Calculated properties

With DFT-r2SCAN, we obtain for Bi2Mg4O9 (space group R-3c) a ρ of 5.88 g/cc and a cohesive energy of 4.31 eV per atom.
With r2SCAN+rVV10, we obtain for cubic LuNiSb(110) with a cubic KCl(110) overlayer, fit 3 a W_sep of 0.566 J/m^2, a shortest nearest-neighbor distance across the interface of 2.38 Å and an interface dipole potential step ΔV of -2.68 eV.
Calculations on cubic YbHg(110) with a cubic Au(110) overlayer, fit 2 with r2SCAN+rVV10 yield a W_sep of 2.70 J/m^2, a shortest nearest-neighbor distance across the interface of 2.84 Å and a ΔΦ (Au relative to YbHg) of 1.55 eV.
With DFT-r2SCAN, we obtain for orthorhombic V2SiO4 (space group Pmma, orthorhombic) a ρ of 4.60 g/cc, an energy above the convex hull of competing phases of 22 meV/atom and a cohesive energy of 6.22 eV per atom.
With r2SCAN+rVV10 with HSE06 band edges, we obtain for a film of hexagonal GaS(0001) on hexagonal Sc2O2S(0001), fit 2 a barrier height for holes going from GaS to Sc2O2S of -0.129 eV and a barrier height for electrons going from Sc2O2S to GaS of -1.09 eV.
Calculations on P63mc AlN(0001)A on Pnnm RuAs2(010), fit 2 with r2SCAN+rVV10 yield a W_sep of 2.05 J/m^2, a shortest nearest-neighbor distance across the interface of 2.20 Å and an interface dipole potential step ΔV of 0.809 eV.
With DFT-r2SCAN, we obtain for Tb on CdSe(10-10) an areal energy density of the interface of -3.11 J/m^2.
With r2SCAN+rVV10, we obtain for TiO2(110) [P4_2/mnm] with a tetragonal Ta3B2(100) overlayer (remark: this method failed a lab check: work of separation) a W_sep of 2.74 J/m^2.
With r2SCAN+rVV10, we obtain for cubic AlP(110) with a cubic Pt(110) overlayer a shortest nearest-neighbor distance across the interface of 2.20 Å and an interface dipole potential step ΔV of 0.628 eV.
Calculations on the interface between Pt3Ba and amorphous Al2O3 with DFT-r2SCAN (remark: a learned potential made the glass; this method failed a lab check: effective work function on HfO₂) yield a WF_eff of 3.68 eV.
Calculations on a Pt(001)/YF3(001) (β-YF3 type) stack with r2SCAN+rVV10 with HSE06 band edges yield an E_c − E_F at the interface of 5.30 eV.
With DFT-r2SCAN, we obtain for hexagonal Pt2InSn intermetallic (space group P-6m2, hexagonal) a modulus of elasticity in shear of 41 GPa and an E of 113 GPa.
With r2SCAN+rVV10, we obtain for P-4m2 AlInP2(100) [zincblende (110)] on Cmcm Al2TiO5(010) a W_sep of 0.993 J/m^2, a shortest nearest-neighbor distance across the interface of 1.79 Å and an interface dipole potential step ΔV of -0.176 eV.
With r2SCAN+rVV10, we obtain for monoclinic As2Te3(001) with a cubic NaCl(100) overlayer, fit 2 a W_sep of 0.222 J/m^2, a shortest nearest-neighbor distance across the interface of 3.10 Å and an interface dipole potential step ΔV of -0.139 eV.
Calculations on Im-3m Mo(110) on I41/amd ScPO4(110) with r2SCAN+rVV10 (remark: this method failed a lab check: work of separation) yield a W_sep of 1.34 J/m^2.
Calculations on the Zn/SiGe(110) contact with DFT-r2SCAN yield an areal energy density of the interface of 0.839 J/m^2.
With HSE06 + SOC, we obtain for the junction between ZnCdSe (Zn fraction 0.375) and Hg0.5Cd0.5S0.875Se0.125 (substrate: InP(001)) a barrier height for electrons going from Zn0.375Cd0.625Se to Hg0.5Cd0.5S0.875Se0.125 of -0.708 eV, a barrier height for holes going from Zn0.375Cd0.625Se to Hg0.5Cd0.5S0.875Se0.125 of 0.166 eV, a calculated band gap E_g of Zn0.375Cd0.625Se of 1.62 eV and a calculated band gap E_g of Hg0.5Cd0.5S0.875Se0.125 of 1.08 eV.
With DFT-r2SCAN, we obtain for trigonal Al28Ti3O45 (aluminum titanium oxide) (space group P321, trigonal) a heat of formation of -3.25 eV per atom.
Calculations on a Ta(110)/HfO2(001) (tetragonal zirconia structure) stack with r2SCAN+rVV10 with HSE06 band edges yield an E_c − E_F at the interface of 1.63 eV.
With r2SCAN+rVV10, we obtain for orthorhombic K2S3(010) with a cubic La2Sn2O7(100) overlayer a W_sep of 0.683 J/m^2, a shortest nearest-neighbor distance across the interface of 2.48 Å and an interface dipole potential step ΔV of 3.45 eV.
With r2SCAN+rVV10, we obtain for tetragonal LaOBr(001) with a tetragonal PbBrF(001) overlayer a W_sep of 0.443 J/m^2, a shortest nearest-neighbor distance across the interface of 3.41 Å and an interface dipole potential step ΔV of 0.0212 eV.
With DFT-r2SCAN, we obtain for tetragonal BeGeAs2 (space group I-42d, tetragonal) a modulus of elasticity in shear of 58 GPa and an E of 140 GPa.
With r2SCAN+rVV10, we obtain for F-43m ZnS(100) on F-43m AlP(100), fit 2 a shortest nearest-neighbor distance across the interface of 2.31 Å.
With r2SCAN+rVV10, we obtain for P63/mmc Ti(0001) on Fm-3m K2O(111) a shortest nearest-neighbor distance across the interface of 3.57 Å and an interface dipole potential step ΔV of 2.59 eV.
Calculations on orthorhombic MgGeN2(100) with a tetragonal TiH2(101) overlayer with r2SCAN+rVV10 yield a shortest nearest-neighbor distance across the interface of 1.98 Å and an interface dipole potential step ΔV of 0.418 eV.
With r2SCAN+rVV10, we obtain for orthorhombic AlGaN2(110) [wurtzite (10-10)] with a hexagonal La(0001) overlayer, fit 2 a shortest nearest-neighbor distance across the interface of 2.46 Å and an interface dipole potential step ΔV of -0.581 eV.
With r2SCAN+rVV10 with HSE06 band edges, we obtain for a film of orthorhombic Mg2SiO4(010) on rhombohedral InGaZnO4(11-20) a barrier height for holes going from Mg2SiO4 to InGaZnO4 of -0.886 eV and a barrier height for electrons going from InGaZnO4 to Mg2SiO4 of 2.91 eV.
With r2SCAN+rVV10 with HSE06 band edges, we obtain for a film of cubic GaSb(110) on SnSe(100) [Pnma] a barrier height for holes going from GaSb to SnSe of 1.06 eV and a barrier height for electrons going from SnSe to GaSb of 0.696 eV.
Calculations on orthorhombic CaPtO3(110) with a cubic SrF2(110) overlayer with r2SCAN+rVV10 yield a W_sep of 1.06 J/m^2, a shortest nearest-neighbor distance across the interface of 2.07 Å and an interface dipole potential step ΔV of -1.64 eV.
With r2SCAN+rVV10, we obtain for rhombohedral Sr2NBr(0001) with a cubic CaF2(111) overlayer a W_sep of 0.638 J/m^2, a shortest nearest-neighbor distance across the interface of 2.54 Å and an interface dipole potential step ΔV of -2.94 eV.
With r2SCAN+rVV10 with HSE06 band edges, we obtain for F-43m ZnTe(100) on P21/c NdSe2(100) (remark: 4f levels left out) a barrier height for holes going from ZnTe to NdSe2 of 0.428 eV and a barrier height for electrons going from NdSe2 to ZnTe of 2.02 eV.
With DFT-r2SCAN, we obtain for Ti4W2O (space group Fd-3m) a bulk modulus B_0 of 188 GPa.